Computed values

When a single ruthenium adatom on ruthenium (0001) with copper on a quarter of the top-layer lattice sites is calculated with RPBE (remark: the same calculation in r2SCAN+rVV10 missed its lab check on metal adatoms; the added element's arrangement is assumed), the adsorption energy from the free atom (negative if bound) is -5.079 eV.
When interstitial Co in α-SnO (space group P4/nmm) (in the growth that favours it most, with chemical potentials relative to the elements of 0 eV for Co) is calculated with r2SCAN+rVV10 with HSE06 band edges (remark: an unsure finite-size correction; a lower state may be missing; not checked against measurements), the formation energy with Fermi level at valence band top (charge +1) is 2.04 eV and the formation energy with Fermi level in mid gap is 2.18 eV.
When the 180° polarization domain wall on the (100) plane of orthorhombic HfO2 (space group No. 29, Pca2_1) (model with retained tetragonal pattern and half-cell polar-layer offset, -1% biaxial strain perpendicular to the polarization axis) is calculated with HSE06 on r2SCAN+rVV10 geometries (remark: not checked against measurements), the wall energy is 458.4 mJ/m².
We ran PBEsol + harmonic transition-state theory on rescaled r2SCAN geometries and vibrations on C migration by the interstitial mechanism in Ni3Al (space group Pm-3m) (under 1 bar each of CH4 and H2, as if the solution stayed dilute and no compound formed) (remark: not checked against measurements; run without spin, though r2SCAN would give the crystal moments; beyond the dilute limit, so only a formal value) and found that its log10 of the permeability in atoms/(m s) (100 °C) is -16.7, its log10 of the permeability in atoms/(m s) (400 °C) is 3.3 and its log10 of the permeability in atoms/(m s) (800 °C) is 12.8.
When an antiparallel bilayer of PtSe2 on ZrS2 in AbC AcB stacking (sites lettered from the bottom, anions in capitals, strained to a common lattice) is calculated with optB86b-vdW (remark: not checked against measurements; sensitive to the choice of valence shells), the interlayer spacing between the facing atomic planes is 2.990 Å.
We ran r2SCAN+rVV10 on benzotriazole adsorbed on α-quartz SiO2(0001) with 9.7 geminal silanols per nm² (adsorbed without dissociation, 0.70/nm²) and found that its deformation energy of the surface is 0.53 eV, its deformation energy of the adsorbate is 0.03 eV, its interaction energy of the deformed adsorbate and surface is -1.39 eV and its nonlocal dispersion term of the adsorption energy is -0.34 eV.
When the band of the rock of BH2 bonded to two Ge (one mode per cell) at the reacting site after the step BH3(g) → BH2* + H* (at the two atoms of one dimer (bare Ge and bare Ge)) on clean Si(001)-2×1 (2.4 nm² cell) is calculated with GGA-PBEsol (remark: the product may have lower forms), the harmonic wavenumber is 557 cm-1.
We ran transition-state theory on optB88-vdW//r2SCAN+rVV10 on methoxo(methyl)bis(methylcyclopentadienyl)hafnium adsorbed on a full inhibitor layer of trimethoxy(propyl)silane (bound by Si(nPr)(OMe)3 → SiC5H13O2* + CH2O* + ½ H2; 2.0 per nm²) on W(110) (clean surface) (1.48 nm² surface unit cell, gas-phase pressure of 10 Pa) (remark: not checked against measurements; with estimated vibrations) and found that its log10 of the equilibrium fractional coverage by the intact molecule, ignoring reactions (250 °C) is -2.4.
When N on Si's site in beta-Si3N4 (space group P63/m) (in its lowest form at each charge) is calculated with r²SCAN (remark: not checked against measurements), the relaxation volume (charge +1, Fermi level at the valence band top) is -10.5 Å³, the relaxation volume (charge +1, Fermi level at the conduction band bottom) is -8.2 Å³, the slope of the formation energy with tensile biaxial strain in the (001) plane (charge +1, Fermi level at the valence band top) is 254 meV/%, the slope of the formation energy with tensile strain under uniaxial stress along [100] (charge +1, Fermi level at the valence band top, minimum over orientations) is 54 meV/% and the slope of the formation energy with tensile strain under uniaxial stress along [100] (charge +1, Fermi level at the valence band top, maximum over orientations) is 91 meV/%.
When Si (Fd-3m) with B on 1.85% of the Si sites (9.2×10²⁰ cm⁻³) (periodic array of neutral dopants, at the undoped r2SCAN lattice, site symmetry -43m) is calculated with r²SCAN (remark: not checked against measurements), the mean nearest-neighbor distance of B is 2.107 Å, the displacement of B from the lattice site is 0.00 Å and the mean nearest-neighbor distance of the replaced atom in the undoped host is 2.357 Å.
We ran rev-vdW-DF2 on the reaction MoO3* → MoO2* + O* on Mo(110) (remark: this method missed its lab check) and found that its activation barrier from the adsorbed reactant is 0.26 eV and its energy of the transition state relative to the gas-phase reactant is -5.91 eV.
When an O atom (of a hydroxyl; neighbours In at 2.18 Å (which has 5 O), In at 2.19 Å (5 O); H at 0.982 Å; 0.98 Å from the defect) at interstitial H (charge +1; as a hydroxyl; nearest metals In at 2.6 Å, In at 2.6 Å, In at 3.0 Å, In at 3.1 Å and In at 3.2 Å) in amorphous In-Ga-Zn oxide (In:Ga:Zn = 10:1:1) (1 eV broadening, energy scale calibrated to ZnO's measured peak) is calculated with r2SCAN with a full core hole (remark: such values missed their lab check; a learned potential made the glass; includes a lasting rearrangement of the glass), the onset of the O K-edge absorption (where the cross-section reaches 0.25 Mb) is 532.84 eV, the centroid of the O K-edge absorption (over 528 to 548 eV) is 539.13 eV, the peak energy of the O K-edge absorption (1st of 2 peaks) is 536.7 eV and the peak energy of the O K-edge absorption (2nd of 2 peaks) is 539.1 eV.
When Y2CoGa8 (space group P4/mmm, no. 123) (r2SCAN-optimized geometry) is calculated with LAK, the product ρλ of resistivity and mean free path (constant mean free path, along a) is 11.7 ×10⁻¹⁶ Ω m², the product ρλ of resistivity and mean free path (constant mean free path, along c) is 32.8 ×10⁻¹⁶ Ω m² and the product ρλ of resistivity and mean free path (constant mean free path, from the conductivity's mean over directions) is 14.8 ×10⁻¹⁶ Ω m².
When Ta-doped monoclinic HfO2 (P21/c) with 12.5% of cation sites doped and charge-compensating cation vacancies on 3.12% of cation sites (zero pressure, one Hf27Ta4O64 SQS) is calculated with GGA-PBEsol (remark: not checked against measurements), the shortest edge of the pseudocubic cell is 5.082 Å, the middle edge of the pseudocubic cell is 5.165 Å and the longest edge of the pseudocubic cell is 5.251 Å.
When an ordinary near-interfacial Si–Si bond in a SiO2-on-Si0.75Ge0.25(001) stack (Si0.75Ge0.25 strained to a_∥ = a_Si) (1.6 Å into the Si0.75Ge0.25 from interface 1, total charge 0, reaction: Si-Si + HCl → Si-Cl + H-Si) is calculated with HSE (remark: one path at one site in one model; not checked against measurements), the energy of the initial state relative to the neutral site alone and HCl in the gas is 0.77 eV and the energy of the final state relative to the neutral site alone and HCl in the gas is 1.26 eV.
We ran r2SCAN+rVV10 on an isolated slab with 8 metal-atom layers built from bulk P21/c Hf0.5Zr0.5O2 in the (110) orientation (bare, with alternating planes of hafnium and zirconium) (remark: this method missed its lab check) and found that its change from the bulk in the spacing between cation layers 7 and 8 (counted from the face with the higher vacuum level) is -16.2 %.
When the gas-phase reaction AlMe2F → AlMe2 + F is calculated with a collision-limit estimate on PBE0-D3(BJ) (remark: not checked against measurements), the log10 of an upper bound on the high-pressure rate constant in s⁻¹ (200 °C) is -54.6, the log10 of an upper bound on the high-pressure rate constant in s⁻¹ (300 °C) is -42.2 and the log10 of an upper bound on the high-pressure rate constant in s⁻¹ (400 °C) is -33.5.
When an additional Sb atom in carbon-doped oxide (SiCOH) with one methyl per Si atom (most stable site in each amorphous cell, cell-averaged) is calculated with r2SCAN+rVV10 on r2SCAN geometries (remark: not checked against measurements; the glass is a bond-switching model), the transition level above valence band (+2/+1) is 0.15 eV, the transition level above valence band (+1/0) is 2.10 eV and the transition level above valence band (0/-1) is 4.38 eV.
We ran LAK ΔSCF on r2SCAN geometries on an In atom (with a share of the trapped electrons; neighbours O at 2.13, 2.15, 2.19 and 2.33 Å; nearest metal Ga at 2.73 Å; 4.96 Å from the defect) at an O vacancy holding one H (charge -1; as H on metal; the missing O was bonded to 3 Ga; nearest metals Ga at 1.9 Å, Ga at 2.4 Å, Ga at 2.5 Å, Ga at 2.7 Å and Zn at 3.4 Å) in amorphous InGaZnO4 quenched at 3 K/ps (remark: not checked against measurements; a learned potential made the glass; it may ionize in a larger cell; metals trap two of the electrons, and in HSE06 such forms are almost never as stable as charge +1; without the cell's charged background, about 0.2 eV higher per unit of positive charge) and found that its core-level In 3d binding-energy shift (relative to its element's mean in the defect-free film) is -0.33 eV.
When CaCu2Si2 (space group I4/mmm, no. 139) (r2SCAN-optimized geometry) is calculated with LAK + Boltzmann transport with a constant mean free path (remark: the same calculation in r2SCAN missed its lab check), the ordinary weak-field Hall coefficient at 295 K (negative if electron-like) (field along a) is 1.09 ×10⁻¹⁰ m³/C, the ordinary weak-field Hall coefficient at 295 K (negative if electron-like) (field along c) is -0.066 ×10⁻¹⁰ m³/C and the ordinary weak-field Hall coefficient at 295 K (negative if electron-like) (averaged over directions) is 0.703 ×10⁻¹⁰ m³/C.
When interstitial H segregated to the (112)[1-10] STGB of the θ phase CuAl2 (one solute per 0.83 nm² of boundary area) is calculated with RPBE (remark: not checked against measurements; the fracture surfaces are metastable), the Rice-Wang change in the work of separation per solute atom (negative if embrittling) (solute at its most stable site on either fracture surface) is -0.72 eV.
We ran rev-vdW-DF2//r2SCAN+rVV10 on hexafluorobutadiene adsorbed on amorphous Al2O3 with 7.2 F per nm² (adsorbed without dissociation, 0.90/nm²) (remark: not checked against measurements; one small patch, and a learned potential made the glass; the surface is metastable, as it has a lower form) and found that its adsorption energy (negative if bound) is -0.71 eV.
We ran ωB97M-V/SMD//B3LYP-D4 on the intermediate species in Si–N bond rupture through attack of OH⁻ on Si(OH)3-NHBH2 (a molecular model of SiBN) in aqueous medium (3 further explicit waters, etchant at 1 mol/L, associative path; at this point: adduct) and found that its Si-N Wiberg bond order (bond to the leaving group) is 0.55, its intrinsic atomic orbital charge on the central Si is 1.83 e and its intrinsic atomic orbital charge on the leaving N is -0.91 e.
We ran TASK on r2SCAN+rVV10 geometries on 2H-phase MoSe2 (P63/mmc) with 1.56% P-for-Se substitution (dopant concentration 5.0×10²⁰ cm⁻³) (non-SOC calculation, bulk layered phase, ordered array of charge-neutral dopants, undoped lattice constants from r2SCAN+rVV10) (remark: not checked against measurements; the sampled k-points may miss some valleys) and found that its Fermi level below the valence band edge is 0.186 eV and its Fermi level below the conduction band edge is 1.338 eV.